Computed values

formula & space group & method & remark & result \\
\hline
CdNa$_{4}$P$_{2}$ & R$\bar{3}$m, rhombohedral & r2SCAN meta-GGA & - & energy released on O$_{2}$ uptake 8.55 eV per molecule; O$_{2}$ mass uptake (step 1) 24.0 % \\
PbSiTe$_{3}$ & P$\bar{3}$1m, trigonal & r²SCAN+rVV10 & the crystal is unstable & energy released on O$_{2}$ uptake 9.14 eV per molecule \\